DFT results

Compound & Case & Method & Remark & Mean bond distance around Mg [Å] & Shortest bond distance involving magnesium [Å] & Mg-site ECoN & Largest deviation of Mg from its ideal lattice site [Å] & Mean bond distance around Ga [Å] & Shortest bond distance involving gallium [Å] \\
\hline
halite-structure MgO with 2 Ga at Mg sites plus 1 Mg vacancy, 16 formula units per cell & lowest-energy configuration found, relaxed to zero stress, space group I4/mmm & r2SCAN+rVV10 & not checked against measurements & 2.091 & 1.975 & 5.9 & 0.07 & 1.995 & 1.908 \\